Ge1 Sc4 Te3 (space group P2/c); r2SCAN; width of the photon-energy range with indefinite permittivity: 0.00 eV; C*: 4; L* value: 67; CIELAB red–green component: 0.00; b* component in CIE L*a*b* color space: 4; lowest plasma energy ħω_p over all polarisations: 2.41 eV
distorted infinite-layer CaFeO$_2$; HSE06; computed band gap: 2.42 eV
Fe1 Nb8 (space group Fmmm), (010) surface, without spin polarization; r2SCAN; surface formation energy: 2.38 J/m2
As1 In1 Se1 Zn1 (space group R3m); G0W0 from r²SCAN (with r²SCAN's spin-orbit coupling added); computed direct bandgap E$_g$,dir (G0W0 with SOC): 1.04 eV; computed minimum direct gap minus fundamental gap from G0W0 with spin-orbit coupling: 0.00 eV